When titanium nitride (TiN) is calculated with r2SCAN, the density of states within about 0.2 eV of the Fermi energy is 0.394 states/eV per atom and the mean magnitude of the group velocity on the Fermi surface is 7.507 10⁵ m/s.

When a (010)-oriented surface of Mg-Zn-In compound Mg₃ZnIn₂ (space group P6̄2m) (film 19.9 angstroms in thickness) is calculated with r2SCAN, the density of states within about 0.2 eV of the Fermi energy is 0.339 states/eV per atom.

When a (100)-oriented surface of palladium tin germanide (Pd₂SnGe) (space group Pmn2₁) (film 7.1 angstroms in thickness) is calculated with LDA (remark: doubtful), the density of states within about 0.2 eV of the Fermi energy is 0.426 states/eV per atom.

We ran PBEsol on a (100)-oriented surface of cobalt zirconium silicide (Co₂ZrSi₂) (space group I4/mmm) (film 7.4 angstroms in thickness) and found that its density of states within about 0.2 eV of the Fermi energy is 0.992 states/eV per atom.

When a (0001)-oriented surface of Pt-Ga compound Pt₂Ga₃ (space group P3̄m1) (film 20.9 angstroms in thickness) is calculated with WC, the density of states within about 0.2 eV of the Fermi energy is 0.206 states/eV per atom.

When a (110)-oriented surface of Co-Cu-Al compound CoCuAl (space group F4̄3m) (film 5.9 angstroms in thickness) is calculated with r2SCAN, the density of states within about 0.2 eV of the Fermi energy is 0.521 states/eV per atom, the degree of spin polarisation around EF is -46.76 % and the maximum local spin moment is 1.832 μ_B.

We ran LDA on a (010)-oriented surface of titanium iridium oxide (TiIrO₄) (space group Cmmm) (film 12.9 angstroms in thickness) and found that its density of states within about 0.2 eV of the Fermi energy is 0.489 states/eV per atom.

When a hcp Pb(0001) slab (space group P6₃/mmc) (film 8.9 angstroms in thickness) is calculated with PBEsol (remark: doubtful), the density of states within about 0.2 eV of the Fermi energy is 0.934 states/eV per atom.